DFT results

Task: estimate the transition-state theory on RPBE result for a single Co adatom on the Al_0.75Cu_0.25 top layer of Al(111) (remark: not checked against measurements; the adatom is metastable, as it's lower once it enters or rearranges the surface; functionals disagree on its spin; the added element's arrangement is assumed; the prefactor is assumed, and may be tenfold off).
Answer: rate per path of exchange with a surface atom (25 °C) 1.9e+08 s⁻¹, rate per path of exchange with a surface atom (100 °C) 1.9e+09 s⁻¹, rate per path of exchange with a surface atom (250 °C) 2.9e+10 s⁻¹ and rate per path of exchange with a surface atom (400 °C) 1.4e+11 s⁻¹

Q: What does r2SCAN meta-GGA give for the Al_{Zr}–H_{i} pair in ZrHfO4 (space group Pc, no. 7) (overall spin moment 1 μB when the defect charge is -1, 0 μB when it is -2, metastable arrangement when it is -1) (remark: one charge is never the lowest (negative U); from an extrapolated curve; such barriers missed their lab check, and real ones can be far lower)?
A: The classical capture barrier from the configuration-coordinate curves (electron capture at charge -1) is 0.02 eV.

Task: estimate the HSE06 hybrid DFT result for the Ga_{Sn}–Ta_{Sn} pair in rutile SnO2 (space group P42/mnm, no. 136) (charge +1, spin 1/2, about Cs symmetry, nucleus: Sn with 6 O at 2.05 to 2.09 Å, 4.73 Å from the atom with the most spin, mean of 2 alike) (remark: the isotropic part lacks core polarization).
Answer: principal ¹¹⁹Sn hyperfine value (smallest in size) 17.4 MHz, principal ¹¹⁹Sn hyperfine value (middle in size) 20.6 MHz and principal ¹¹⁹Sn hyperfine value (largest in size) 20.7 MHz

Q: What does r2SCAN + T-matrix and Boltzmann transport give for P on Si's site in beta-Si3N4 (space group P63/m) (charge -3, P relaxed off the site, like an interstitial beside a vacancy, no free-carrier scattering, 1e20 defects/cm³, averaged over directions) (remark: this method missed its lab check on dopants that give free carriers; the defect's scattering is probably a little low; may not be converged in the phonon mesh; this method makes the pure crystal's conductivity far too high)?
A: The lattice thermal conductivity at 200 K is 126 W/(m K), the lattice thermal conductivity at 400 K is 65.4 W/(m K) and the lattice thermal conductivity at 600 K is 46.9 W/(m K).

Task: estimate the r2SCAN meta-GGA result for a Zn atom (bonded to 4 O; 3.50 Å from the defect) at an O vacancy with one H 2.6 Å away (charge -1; as H on metal; the missing O was bonded to 2 In and 1 Zn; the metals nearest to the vacant site are In at 1.5 Å, In at 1.9 Å, Zn at 3.3 Å, Zn at 3.4 Å and Zn at 3.5 Å) in amorphous InGaZnO4 of low density (5.53 g/cm³) (remark: such values missed their lab check; a learned potential made the glass; the structure isn't a minimum in HSE06; metals trap two of the electrons, and in HSE06 such forms are almost never as stable as charge +1).
Answer: quadrupole coupling C_Q of ⁶⁷Zn 27.9 MHz and field-gradient asymmetry η 0.45

Task: estimate the r2SCAN meta-GGA result for an O atom (bonded to 1 Ga and 2 Zn; 3.62 Å from the defect) at an O vacancy holding one H (charge +1; as H on metal; the missing O was bonded to 3 Ga; nearest metals Ga at 1.9 Å, Ga at 2.4 Å, Ga at 2.8 Å, Zn at 2.9 Å and Zn at 3.4 Å) in amorphous Ga-Zn oxide (Ga:Zn = 1:1) (remark: not checked against measurements; a learned potential made the glass; without the cell's charged background, about 0.2 eV higher per unit of positive charge; with the core hole its sign may differ).
Answer: initial-state O 1s binding-energy shift (relative to its element's mean in the defect-free film) -0.07 eV and initial-state O 1s binding-energy shift (relative to the same atom without the defect) -0.01 eV

Task: estimate the ωB97M-V/C-PCM//B3LYP-D4 result for B–O bond scission by HF(aq) in the B(OH)2-OSi(OH)3 cluster model of borosilicate glass (2 additional explicit water molecules, 1 M etchant, associative pathway, not the lowest path found) (remark: this method missed its lab check).
Answer: Gibbs energy barrier at 25 °C (largest rise from the reactants or any minimum reached first) 70.9 kJ/mol

Task: estimate the r2SCAN-D4//ωB97X-D3(BJ) result for the gas-phase oxidative addition IrCp + H2O → IrHCp(OH) (remark: the same calculation in ωB97M-V missed its lab check on transition metals' reaction enthalpies; strong spin-orbit coupling is left out).
Answer: reaction enthalpy at 298 K -284.3 kJ/mol